With r2SCAN meta-GGA, we obtain for the perfect screw dislocation in GaP (F-43m) (Burgers vector 1/2⟨110⟩, line along ⟨110⟩, lowest core structure found, dipole array with cores 19 Å apart) (remark: the same calculation in HSE06 missed its lab check) an energy of the highest occupied state above the bulk valence band maximum, for a bulk band gap of 1.85 eV of 0.21 eV and a lowest unoccupied level relative to the bulk VBM (bulk band gap 1.85 eV) of 1.50 eV.

Calculations on Zn on Si's site in diamond cubic Si (Fd-3m) (charge -1, spin 1/2, about Cs symmetry, nucleus: Si with 4 Si at 2.36 to 2.37 Å, 3.81 Å from the atom with the most spin, mean of 2 alike) with DD-PBE0 on HSE06 geometries yield a Voronoi atomic spin population ρ of 0.032 electrons.